First-principles data

With transition-state theory on rev-vdW-DF2//r2SCAN+rVV10, we obtain for the reaction Ru(acac)3 → Ru(acac)2* + acac* (Ru(acac)3 = tris(acetylacetonato)ruthenium) on bare W(110) surface (1.48 nm² periodic slab, gas held at 10 Pa) (remark: this method missed its lab check on sticking probabilities; a higher saddle may lie on the way; a lower path may exist; a structure isn't fully relaxed; crowded by its periodic images; the adsorbed molecule has a nearly broken bond; the product can fall back, so it assumes a further step that takes 1 s) a log10(net TOF / s⁻¹) at 150 °C, without competing reactions of -3.5, a log10(net TOF / s⁻¹) at 250 °C, without competing reactions of -2.3, a log10(net TOF / s⁻¹) at 350 °C, without competing reactions of -1.6 and a log10(net TOF / s⁻¹) at 450 °C, without competing reactions of -1.1.